CdZn5Se6 (cadmium zinc selenide) (P3m1) by DFT (PBEsol) → formation energy per atom -0.63 eV per atom
WReS4 (P-6m2) by rev-vdW-DF2 → formation energy per atom -0.67 eV per atom
Zn3Cs2N2S (P6/mmm) by PET-OMat-S (machine-learned potential) → formation energy per atom -0.15 eV per atom
Pb3W2O9 (lead tungsten oxide) (R-3c) by SCAN (remark: doubtful: it includes the strain energy of another functional's geometry) → formation energy per atom -1.82 eV per atom
KFeSe2 (potassium iron selenide) (C2/c) by DFT (PBE) (remark: doubtful: it includes the strain energy of another functional's geometry) → formation energy per atom -0.73 eV per atom
Ta4OSe7 (P3m1) by PBE+D3(BJ) → formation energy per atom -0.94 eV per atom
SnBiF (tin bismuth fluoride) (P-6m2) by DFT (PBEsol) → formation energy per atom -0.78 eV per atom
ordered Hf0.25Zr0.75Se2 (Cmmm) by MACE-MPA-0 (machine-learned potential) → formation energy per atom -1.05 eV per atom
ordered W0.5Mo0.5Se2 (P-6m2) by DFT-LDA (remark: doubtful: it includes the strain energy of another functional's geometry) → formation energy per atom -0.66 eV per atom
ZrCoGe2Si2 (C2) by DFT (PBEsol) → formation energy per atom -0.19 eV per atom
Ag-Cu-Sn compound Ag3Cu3Sn2 (P-6m2) by DFT (PBEsol) → formation energy per atom 0.04 eV per atom
LaScO3 (lanthanum scandium oxide) (P3m1) by DFT (PBEsol) (remark: doubtful) → formation energy per atom -3.44 eV per atom
TiMoN2 (P3m1) by DFT-LDA (remark: doubtful: it includes the strain energy of another functional's geometry) → formation energy per atom -1.60 eV per atom
Al2GaSb2As (Cm) by SevenNet-l3i5 (machine-learned potential) → formation energy per atom -0.23 eV per atom
Na3Ag2Cl5 (sodium silver chloride) (C2/m) by AM05 → formation energy per atom -1.31 eV per atom
SnCl4 (tin chloride) (C2/c) by PET-OMat-S+D3(BJ) (machine-learned potential) → formation energy per atom -1.22 eV per atom
CdSiMoO6 (P312) by BLYP → formation energy per atom -2.02 eV per atom
FeSi (iron silicide) (Fm-3m) by DFT (PBE) (remark: not the ground state) → formation energy per atom 0.26 eV per atom; vs measured: FeSi (P213): formation enthalpy = -19.2 kcal/mol (298 K, listed as formation energy)
WSiO4 (Pnna) by DFT (PBEsol) → formation energy per atom -1.96 eV per atom
ordered Ba0.5Ca0.5TiO3 (P4mm) by revTPSS (remark: doubtful: it includes the strain energy of another functional's geometry) → formation energy per atom -3.12 eV per atom
InSn2N (indium tin nitride) (P63/mmc) by r2SCAN meta-GGA (remark: doubtful: it includes the strain energy of another functional's geometry) → formation energy per atom 0.33 eV per atom
BiAsSe2Te (R3m) by PET-OMAD-S+D3(BJ) (machine-learned potential) → formation energy per atom -0.16 eV per atom
BaPbZrHfO6 (Pmm2) by DFT (PBEsol) → formation energy per atom -3.04 eV per atom
Mn6SnGe (P4/mmm) by revPBE (remark: not the ground state; doubtful: it includes the strain energy of another functional's geometry) → formation energy per atom 0.08 eV per atom